First-principles data

monoclinic polymorph of ZrO2 (space group P21/c), clamped to the polar phase's (101) plane at +3% biaxial strain, in its own lowest orientation; r²SCAN+rVV10 (remark: not checked against measurements); mean static permittivity (at fixed strain): 20.2; static permittivity normal to the film (at fixed strain, with its long axis at about 45° to the film's normal, its twofold axis in the film's plane and the normal within its obtuse angle): 21.5; mean optical permittivity: 5.01; lowest principal static permittivity (at fixed strain): 17.3; middle principal static permittivity (at fixed strain): 20.5; highest principal static permittivity (at fixed strain): 22.7
the gas-phase dissociative electron attachment e⁻ + YCl2(OMe) → YCl2⁻ + OCH3; ωB97M-V//ωB97X-D3(BJ) (remark: not checked against measurements); thermochemical threshold energy at 0 K: 3.47 eV
MoI2⁻ formation by gas-phase elimination of atomic I from MoI3⁻; ωB97M-V//ωB97X-D3(BJ) (remark: not checked against measurements); dissociation energy at 0 K: 2.64 eV
gas-phase formation of MoO(SiH3)Cl3 and SiH3Cl from MoOCl4 and Si2H6 by silylation; r²SCAN-D4 on a saddle from the learned potential OrbMol-v2 (remark: not checked against measurements; DFT didn't confirm this saddle); transition-state electronic energy relative to the separated reactants (singlet path): 145.3 kJ/mol
NiSi in Pnma, free-standing 1.84 nm thick (010) film, 11 atomic layers, with 3.5 N atoms/nm² adsorbed in an ordered layer on the top face; RPBE on rescaled r²SCAN geometries (remark: not checked against measurements); adsorption energy per N atom (against ½ N2, negative if bound, without zero-point energy): -0.61 eV
interstitial W inside the layer in free-standing monolayer 2H-WSe2; rev-vdW-DF2 (remark: the same atoms are lower as another defect; not checked against measurements); formation energy when neutral (from bcc W): 5.59 eV; formation energy when neutral (W-rich): 5.59 eV; formation energy when neutral (Se-rich): 7.07 eV
non-crystalline In–Ga–Zn oxide with [In]:[Ga]:[Zn] = 4:2:3, In atom (bonded to 6 O; 3.69 Å from the defect) at an O vacancy (charge +2; the missing O was bonded to 2 In and 1 Ga; nearest metals In at 2.3 Å, In at 2.3 Å, Ga at 2.4 Å, Zn at 2.6 Å and Zn at 3.4 Å); LAK on r²SCAN geometries (remark: such values missed their lab check, which had only other elements; a learned potential made the glass); quadrupole coupling C_Q of ¹¹⁵In: -173 MHz
V (single atom) / free-standing pristine 1L 1H-NbS2, where it lands; rev-vdW-DF2; Bader charge of V: 1.09 e; Hirshfeld moment of V: 0.00 μB; net spin moment: 0 μB; shortest V-S distance: 2.17 Å; shortest V-Nb distance: 2.87 Å
clean Ru(0001) surface, reaction MoCl5 → MoCl4* + Cl* at a full inhibitor layer of pyridine (bound by pyridine → pyridine*; 2.5 per nm²), 1.57 nm² cell, gas at 10 Pa; transition-state theory on r²SCAN+rVV10 (remark: not checked against measurements; includes a rearrangement of the surface; the inhibitors move aside, over an unknown barrier; with estimated vibrations); log10 of the net rate per site in s⁻¹, ignoring competing reactions (250 °C): 4.1; log10 of the net rate per site in s⁻¹, ignoring competing reactions (400 °C): 4.1; log10 of the net rate per site in s⁻¹, ignoring competing reactions (550 °C): 4.0
Mo(110)-(2×1)-O (θ = 1/2, 3-fold hollow sites), Si atom (bonded to 4 H) of intact adsorbed SiH4, coverage 0.89 per nm²; r²SCAN+rVV10 (remark: at best metastable, as a reacted form is lower); shortest bond length Si-H: 1.47 Å; longest bond length Si-H: 1.55 Å; height above the adsorbate-free surface's top heavy atom: 2.1 Å
beta-Si3N4 in P63/m, substitutional Se impurity at the N site (Se_N), 2c (on the threefold axis) N site, charge +1; HSE06 (partly with r²SCAN force constants) + T-matrix (remark: not checked against measurements; the defect's scattering is probably a little low; a weak resonance can come from the cell's size; this method makes the pure crystal's conductivity far too high); resonant phonon-scattering frequency: 3.7 THz
acac* + H2O* → Hacac* + OH* on Rh(211), Hacac: acetylacetone (enol), acac: acetylacetonate; optB88-vdW//rev-vdW-DF2 (remark: the same calculation in rev-vdW-DF2 missed its lab check); activation barrier from the separately adsorbed reactants: 0.23 eV
Ge-H scission by OH⁻ (aq., Ge(GeH3)2(SiH3)-H cluster for SiGe), 3 further explicit waters, etchant at 1 mol/L, direct path with no adduct; LC-ωPBE-D3(BJ)/SMD//B3LYP-D4 (remark: this method missed its lab check); Gibbs energy of the reactant complex relative to the separated reactants (25 °C): 32.5 kJ/mol; Gibbs energy of the intermediate relative to the separated reactants (with the bond broken and a new group on the center, 25 °C): 127.1 kJ/mol; Gibbs energy of the second transition state relative to the separated reactants (H transfer, 25 °C): 130.6 kJ/mol; Gibbs energy of the product complex relative to the separated reactants (25 °C): 30.2 kJ/mol
AbC BaC-stacked antiparallel heterobilayer of PtSe2 on HfSe2, sites lettered from the bottom, anions in capitals, strained to a common lattice; rev-vdW-DF2 (remark: not checked against measurements; sensitive to the choice of valence shells); energy relative to AbC AcB stacking: 16.69 meV per unit cell; interlayer spacing between the facing atomic planes: 3.062 Å
4H-SiC, F–vacancy defect pair (F_C–V_C), 4H polytype, charge +1, on the C site with 4 Si at 1.89 Å and the C site with 4 Si at 1.88 to 1.90 Å; r2SCAN; Bader charge of Si (one atom 1.6 Å from the defect's centre): 1.97 e; Bader charge of Si (one atom 2.2 Å from the defect's centre): 2.48 e; Bader charge of Si (mean over 2 atoms 2.5 Å from the defect's centre): 2.02 e; Bader charge of C (mean over 2 atoms 2.7 Å from the defect's centre, the lower in value of 2 sorts there): -2.76 e; Bader charge of C (mean over 2 atoms 2.7 Å from the defect's centre, the higher in value of 2 sorts there): -2.70 e; Bader charge of Si (mean over 2 atoms 3.0 Å from the defect's centre): 2.08 e
indium–cesium neutral-atom pair in isolation, lowest electronic state found, classical scattering by the repulsive part of the potential, by centre-of-mass energy; scalar-relativistic CCSD(T) (remark: not checked against measurements); momentum-transfer cross section (at 100 eV): 5.96 Å²; momentum-transfer cross section (at 300 eV): 3.74 Å²; momentum-transfer cross section (at 1000 eV): 2.12 Å²; momentum-transfer cross section (at 3000 eV): 1.13 Å²
baddeleyite-type HfO2, O–O defect pair (O_i–O_i), charge -1, spin 1/2, about C1 symmetry, nucleus: O with 1 O at 1.46 Å and 3 Hf at 2.17 to 2.79 Å, part of the defect, 4.48 Å from the atom with the most spin; r²SCAN on HSE06 geometries (remark: this charge is never the stable one); quadrupole coupling eQVzz/h of ¹⁷O: -18.6 MHz; net spin on the atom (in its Voronoi cell): 0.000 electrons
aqueous cleavage of the Si-C bond of SiF-CH2 at a corner of the cage Si4(CH2)6, whose other corners bear H (a cluster model of SiC) by water, 3 further explicit waters, in pure water, associative path; LC-ωPBE-D3(BJ)/SMD//B3LYP-D4 (remark: this method missed its lab check; in ωB97M-V/SMD it lies below a neighboring minimum, so is no barrier from that side); Gibbs energy of the second transition state relative to the separated reactants (2 H transfers, 25 °C): 148.8 kJ/mol
otherwise H-covered Si(001)-2×1, band of the Ge-C stretch of CH3 bonded to Ge (one mode per cell) at the reacting site after the step SiH3CH3(g) → SiH3* + CH3* (at neighbouring atoms of two dimers in one row (bare Ge and bare Ge)), 2.4 nm² cell; r²SCAN+rVV10 (remark: not checked against measurements; this method's intensities are noisy on Si and Ge, and weak ones by twofold or more; the product may have lower forms); infrared intensity (per cell, field normal to the surface): 1.5 km/mol
first intermediate in the aqueous cleavage of the Ge-O bond of GeCl3-OGeH3 (a cluster model of GeO2) by HF with H3O⁺, 3 further explicit waters, etchant at 1 mol/L, its parts already together, associative path; at this point: adduct; ωB97M-V/SMD//B3LYP-D4; Ge-O Wiberg bond order (bond to the leaving group): 0.70; intrinsic atomic orbital charge on the central Ge: 1.30 e; intrinsic atomic orbital charge on the leaving O: -0.86 e; Ge-F Wiberg bond order (new bond): 0.43
B(HO2)(OH)3⁻ (aq), tetrahedral, singlet, ligand bound by 1 O, protonated at O; ligand, in any protonation state: peroxide; ωB97M-V/SMD//B3LYP-D4 with no outer waters; Wiberg bond order from B to the ligand's O: 0.65; lowest Wiberg bond order from B to hydroxide: 0.79; highest Wiberg bond order from B to hydroxide: 0.80
amorphous InGaZnO4 generated with a cooling rate of 3 K/ps, O atom (neighbours Ga at 1.84 Å (which has 4 O), Zn at 1.99 Å (4 O), Zn at 2.05 Å (4 O), Zn at 2.10 Å (4 O)), defect-free, quenched sample 3, 1 eV broadening, energy scale calibrated to ZnO's measured peak; LAK with a full core hole on r²SCAN geometries (remark: such values missed their lab check; a learned potential made the glass); onset of the O K-edge absorption (where the cross-section reaches 0.25 Mb): 532.63 eV; centroid of the O K-edge absorption (over 528 to 548 eV): 538.47 eV; peak energy of the O K-edge absorption (1st of 3 peaks): 534.6 eV; peak energy of the O K-edge absorption (2nd of 3 peaks): 536.7 eV; peak energy of the O K-edge absorption (3rd of 3 peaks): 542.6 eV
the reaction SiI* + H* → HI* + Si* on Si-terminated Mo3Si(110); harmonic transition-state theory on rev-vdW-DF2 (remark: this method missed its lab check on barriers; the path may rise further; only an estimate, as no saddle converged); log10 of the forward rate constant in s⁻¹ (200 °C, per site at unit coverages): -0.1; log10 of the forward rate constant in s⁻¹ (300 °C, per site at unit coverages): 2.4; log10 of the forward rate constant in s⁻¹ (400 °C, per site at unit coverages): 4.1; log10 of the backward rate constant in s⁻¹ (300 °C, per site at unit coverages): 6.2
bare TiN(100) surface, bis(ethylcyclopentadienyl)ruthenium adsorbed on a full inhibitor layer of hexanethiol (bound by HexSH → C6H13S* + ½ H2; 5.6 per nm²), 1.78 nm² cell, gas at 10 Pa; transition-state theory on r²SCAN+rVV10 (remark: not checked against measurements; its electronic state is in doubt; with estimated vibrations); log10 of the equilibrium fractional coverage by the intact molecule, ignoring reactions (250 °C): -10.6